* Ca2Mg2Au4AlGa (C222): hybrid DFT (HSE06) (remark: doubtful) electronic density of states near the Fermi level (within about 0.2 eV) 0.359 states/eV per atom
* Hf2SnN (R-3m): mBEEF electronic density of states near the Fermi level (within about 0.2 eV) 0.473 states/eV per atom, Fermi-surface average of v_F 6.119 10⁵ m/s
* PdNi2AgSn2 (Cmmm), +0.8% biaxial strain in the (100) plane: hybrid DFT (HSE06) electronic density of states near the Fermi level (within about 0.2 eV) 0.411 states/eV per atom, elastic strain energy 0.950 meV atom⁻¹, avg. in-plane stress (+ = tension) 1.047 GPa
* BaCaHg2Al2 (P-3m1): DFT-PBEsol electronic density of states near the Fermi level (within about 0.2 eV) 0.409 states/eV per atom, Hill-averaged shear modulus G_H 32.30 GPa, polycrystalline Young's modulus (Hill) 78.93 GPa, elastic constant C11 115.7 GPa, elastic constant C12 28.30 GPa, elastic constant C13 21.09 GPa